Computed values

Y<sub>4</sub>Al<sub>2</sub>O, (100)-oriented slab, slab thickness of about 11 Å, indexed in the ordered cell, Y atoms nearest the surface replaced with Sc; HSE06; density of states within about 0.2 eV of the Fermi energy: 0.622 states/eV per atom
Hf<sub>2</sub>CuGa<sub>2</sub> [P4/mbm, tetragonal]; GGA-PBEsol (remark: doubtful); density of states within about 0.2 eV of the Fermi energy: 0.400 states/eV per atom